rev-vdW-DF2 predicts that CuBiNCl (space group R3m) (remark: doubtful) has an electron effective mass of 0.30 m_e.